DFT results

## NH adlayer on the Si-terminated IrSi(011) surface (axes b < a < c), supercell area of 1.57 nm²
optB88-vdW//rev-vdW-DF2 results
remark: not checked against measurements; the surface itself rearranges; lies above a mixture of thinner and denser layers in rev-vdW-DF2
integral formation energy per adsorbate at 12.7 nm⁻², NH₃(g)/H₂(g) references: 0.34 eV
integral formation energy per adsorbate at 14.0 nm⁻², NH₃(g)/H₂(g) references: 0.46 eV
integral formation energy per adsorbate at 14.6 nm⁻², NH₃(g)/H₂(g) references: 0.54 eV

## CHC* on Mo(111), supercell area of 1.2 nm²
rev-vdW-DF2 results
remark: the surface itself rearranges; at best metastable in rev-vdW-DF2; a forced packing, past saturation
integral formation energy per adsorbate at 14.1 nm⁻², CH₄(g)/H₂(g) references: 3.04 eV

## H adatom overlayer on Al/Ru-terminated RuAl(110), supercell area of 1.01 nm²
rev-vdW-DF2 results
remark: not checked against measurements
E_form per adsorbate (mean, 1.0 nm⁻², H₂(g) reference): -0.65 eV
E_form per adsorbate (mean, 3.9 nm⁻², H₂(g) reference): -0.69 eV
E_form per adsorbate (mean, 7.9 nm⁻², H₂(g) reference): -0.71 eV
E_form per adsorbate (mean, 9.9 nm⁻², H₂(g) reference): -0.64 eV
E_form per adsorbate (mean, 11.8 nm⁻², H₂(g) reference): -0.59 eV
E_form per adsorbate (mean, 13.8 nm⁻², H₂(g) reference): -0.56 eV

## acetylacetonate adsorbed on Ir(211), 1.09 nm² cell, acac: acetylacetonate
r2SCAN+rVV10//rev-vdW-DF2 results
remark: not checked against measurements
average formation energy per adsorbate at a coverage of 0.9 nm⁻², relative to gas-phase CH₄, H₂O and H₂: 3.51 eV
average formation energy per adsorbate at a coverage of 1.8 nm⁻², relative to gas-phase CH₄, H₂O and H₂: 3.57 eV
average formation energy per adsorbate at a coverage of 2.7 nm⁻², relative to gas-phase CH₄, H₂O and H₂: 3.94 eV
average formation energy per adsorbate at a coverage of 3.7 nm⁻², relative to gas-phase CH₄, H₂O and H₂: 4.56 eV

## layer of CHC adsorbed on the nitrogen-terminated (10-11) face of epsilon-TaN, supercell area of 1.12 nm²
r2SCAN+rVV10//rev-vdW-DF2 results
remark: not checked against measurements
integral formation energy per adsorbate at 7.1 nm⁻², CH₄(g)/H₂(g) references: 3.38 eV

## adlayer of RhCp on Rh(211), supercell area of 1.78 nm²
RPBE//rev-vdW-DF2 results
remark: not checked against measurements; a forced packing, past saturation
E_f per adsorbate at 5.1 nm⁻² (average, referenced to Rh(s), CH₄(g) and H₂(g)): 7.25 eV

## an adlayer of CH3O on Al-terminated γ-TiAl(110), 1.37 nm² cell
optB88-vdW//rev-vdW-DF2 results
remark: not checked against measurements; the surface itself rearranges
average formation energy per adsorbate at a coverage of 7.3 nm⁻², relative to gas-phase CH₄, H₂O and H₂: -0.36 eV

## O adlayer on the Ru(10-11) surface, supercell area of 0.93 nm²
rev-vdW-DF2 results
remark: the surface itself rearranges; at best metastable in rev-vdW-DF2; a forced packing, past saturation; may be far too high, as forms that rebuild the surface were set aside
E_form per adsorbate (mean, 17.3 nm⁻², O₂(g) reference): -1.80 eV

## N(CH₃)₂ adlayer on Al-terminated Al₃Ta(110), supercell area of 1.4 nm²
optB88-vdW//rev-vdW-DF2 results
remark: not checked against measurements
average formation energy per adsorbate at a coverage of 0.7 nm⁻², relative to gas-phase CH₄, NH₃ and H₂: 0.52 eV
average formation energy per adsorbate at a coverage of 1.4 nm⁻², relative to gas-phase CH₄, NH₃ and H₂: 0.53 eV
average formation energy per adsorbate at a coverage of 2.2 nm⁻², relative to gas-phase CH₄, NH₃ and H₂: 0.59 eV
average formation energy per adsorbate at a coverage of 2.9 nm⁻², relative to gas-phase CH₄, NH₃ and H₂: 0.62 eV
average formation energy per adsorbate at a coverage of 3.6 nm⁻², relative to gas-phase CH₄, NH₃ and H₂: 0.68 eV
average formation energy per adsorbate at a coverage of 4.3 nm⁻², relative to gas-phase CH₄, NH₃ and H₂: 0.76 eV

## an adlayer of CH3O on Si-terminated Mo3Si(110), 1.35 nm² cell
r2SCAN+rVV10//rev-vdW-DF2 results
remark: not checked against measurements
average formation energy per adsorbate at a coverage of 0.7 nm⁻², relative to gas-phase CH₄, H₂O and H₂: 0.29 eV
average formation energy per adsorbate at a coverage of 3.0 nm⁻², relative to gas-phase CH₄, H₂O and H₂: 0.29 eV
average formation energy per adsorbate at a coverage of 5.9 nm⁻², relative to gas-phase CH₄, H₂O and H₂: 0.26 eV
average formation energy per adsorbate at a coverage of 7.4 nm⁻², relative to gas-phase CH₄, H₂O and H₂: 0.28 eV
average formation energy per adsorbate at a coverage of 8.9 nm⁻², relative to gas-phase CH₄, H₂O and H₂: 0.38 eV
average formation energy per adsorbate at a coverage of 9.6 nm⁻², relative to gas-phase CH₄, H₂O and H₂: 0.48 eV

## Al(CH₃)-covered Al/Co-terminated CoAl(110), supercell area of 0.91 nm²
r2SCAN+rVV10//rev-vdW-DF2 results
remark: not checked against measurements; at best metastable in rev-vdW-DF2; a forced packing, past saturation; the slab's lower magnetic state isn't used
E_f per adsorbate at 11.0 nm⁻² (average, referenced to Al(s), CH₄(g) and H₂(g)): -0.14 eV

## nitrogen adatom layer on (010)-oriented ScSi with Sc/Si surface termination (axes chosen so that c < a < b), supercell area of 1.16 nm²
r2SCAN+rVV10//rev-vdW-DF2 results
remark: not checked against measurements; the surface itself rearranges; lies above a mixture of thinner and denser layers in rev-vdW-DF2
E_form per adsorbate (mean, 6.9 nm⁻², N₂(g) reference): -1.30 eV
E_form per adsorbate (mean, 8.6 nm⁻², N₂(g) reference): -1.40 eV

## adsorbed layer of F atoms on Si-terminated C54-TiSi₂(111), supercell area of 1.36 nm²
r2SCAN+rVV10//rev-vdW-DF2 results
remark: not checked against measurements; the surface itself rearranges; may be far too high, as forms that rebuild the surface were set aside
E_form per adsorbate (mean, 15.4 nm⁻², F₂(g) reference): -4.16 eV
E_form per adsorbate (mean, 17.6 nm⁻², F₂(g) reference): -4.12 eV

## an adlayer of ScCp on Al/Sc-terminated Al3Sc(111), 2.03 nm² cell
optB88-vdW//rev-vdW-DF2 results
remark: not checked against measurements; the surface itself rearranges; at best metastable in rev-vdW-DF2
E_f per adsorbate at 4.9 nm⁻² (average, referenced to Sc(s), CH₄(g) and H₂(g)): 3.97 eV

## an adlayer of NH on Si-terminated CoSi2(111), 1.12 nm² cell
RPBE//rev-vdW-DF2 results
remark: not checked against measurements; the surface itself rearranges
integral formation energy per adsorbate at 3.6 nm⁻², NH₃(g)/H₂(g) references: 0.33 eV
integral formation energy per adsorbate at 9.9 nm⁻², NH₃(g)/H₂(g) references: 0.43 eV
integral formation energy per adsorbate at 10.8 nm⁻², NH₃(g)/H₂(g) references: 0.46 eV
integral formation energy per adsorbate at 11.7 nm⁻², NH₃(g)/H₂(g) references: 0.48 eV
integral formation energy per adsorbate at 15.2 nm⁻², NH₃(g)/H₂(g) references: 0.59 eV

## CHC adlayer on Si-terminated Mo₅Si₃(110), supercell area of 1.01 nm²
optB88-vdW//rev-vdW-DF2 results
remark: not checked against measurements; the surface itself rearranges; lies above a mixture of thinner and denser layers in rev-vdW-DF2
integral formation energy per adsorbate at 6.0 nm⁻², CH₄(g)/H₂(g) references: 3.31 eV

## an adlayer of SiH on Pt(111), 1.29 nm² cell
RPBE//rev-vdW-DF2 results
remark: the surface itself rearranges; at best metastable in rev-vdW-DF2; may be far too high, as forms that rebuild the surface were set aside
integral formation energy per adsorbate at 9.3 nm⁻², SiH₄(g)/H₂(g) references: -1.23 eV
integral formation energy per adsorbate at 10.1 nm⁻², SiH₄(g)/H₂(g) references: -1.05 eV

## SiF* on W(110), supercell area of 1.14 nm²
rev-vdW-DF2 results
average formation energy per adsorbate at a coverage of 0.9 nm⁻², relative to gas-phase HF, SiH₄ and H₂: -2.79 eV
average formation energy per adsorbate at a coverage of 2.6 nm⁻², relative to gas-phase HF, SiH₄ and H₂: -2.84 eV
average formation energy per adsorbate at a coverage of 5.3 nm⁻², relative to gas-phase HF, SiH₄ and H₂: -2.80 eV
average formation energy per adsorbate at a coverage of 7.9 nm⁻², relative to gas-phase HF, SiH₄ and H₂: -2.72 eV
average formation energy per adsorbate at a coverage of 8.8 nm⁻², relative to gas-phase HF, SiH₄ and H₂: -2.66 eV
average formation energy per adsorbate at a coverage of 10.5 nm⁻², relative to gas-phase HF, SiH₄ and H₂: -2.56 eV

## an adlayer of NH2 on Si-terminated ZrSi2(021) (axes c < a < b), 0.92 nm² cell
optB88-vdW//rev-vdW-DF2 results
remark: not checked against measurements; the surface itself rearranges
integral formation energy per adsorbate at 8.7 nm⁻², NH₃(g)/H₂(g) references: -0.78 eV
integral formation energy per adsorbate at 10.9 nm⁻², NH₃(g)/H₂(g) references: -0.63 eV
integral formation energy per adsorbate at 13.1 nm⁻², NH₃(g)/H₂(g) references: -0.55 eV
integral formation energy per adsorbate at 14.2 nm⁻², NH₃(g)/H₂(g) references: -0.51 eV

## CH-covered Al/Ir-terminated IrAl(110), supercell area of 1.02 nm²
RPBE//rev-vdW-DF2 results
remark: not checked against measurements
integral formation energy per adsorbate at 1.0 nm⁻², CH₄(g)/H₂(g) references: 1.75 eV
integral formation energy per adsorbate at 3.9 nm⁻², CH₄(g)/H₂(g) references: 2.04 eV
integral formation energy per adsorbate at 5.9 nm⁻², CH₄(g)/H₂(g) references: 2.11 eV
integral formation energy per adsorbate at 11.7 nm⁻², CH₄(g)/H₂(g) references: 2.56 eV

## overlayer of CN on Si-terminated MnP-type RhSi(011) (axes b < a < c), supercell area of 1.58 nm²
r2SCAN+rVV10//rev-vdW-DF2 results
remark: not checked against measurements; the surface itself rearranges
average formation energy per adsorbate at a coverage of 7.6 nm⁻², relative to gas-phase CH₄, NH₃ and H₂: 2.98 eV
average formation energy per adsorbate at a coverage of 10.7 nm⁻², relative to gas-phase CH₄, NH₃ and H₂: 3.27 eV

## N overlayer of adatoms on Al-terminated Al₃Ti(110), supercell area of 1.4 nm²
RPBE//rev-vdW-DF2 results
remark: not checked against measurements; the surface itself rearranges; may be far too high, as forms that rebuild the surface were set aside
E_form per adsorbate (mean, 12.9 nm⁻², N₂(g) reference): -1.00 eV
E_form per adsorbate (mean, 15.0 nm⁻², N₂(g) reference): -0.96 eV

## (112) facet of tetragonal WSi₂, Si-terminated, with adsorbed OH, supercell area of 1.24 nm²
optB88-vdW//rev-vdW-DF2 results
remark: not checked against measurements; the surface itself rearranges; at best metastable in rev-vdW-DF2; lies above a mixture of thinner and denser layers in rev-vdW-DF2
integral formation energy per adsorbate at 12.9 nm⁻², H₂O(g)/H₂(g) references: -1.10 eV

## adlayer of acac on Ni/Si-terminated NiSi(010) (axes b < a < c), 1.73 nm² cell, acac: acetylacetonate
RPBE//rev-vdW-DF2 results
remark: not checked against measurements; a forced packing, past saturation
average formation energy per adsorbate at a coverage of 4.0 nm⁻², relative to gas-phase CH₄, H₂O and H₂: 6.50 eV
average formation energy per adsorbate at a coverage of 4.6 nm⁻², relative to gas-phase CH₄, H₂O and H₂: 6.94 eV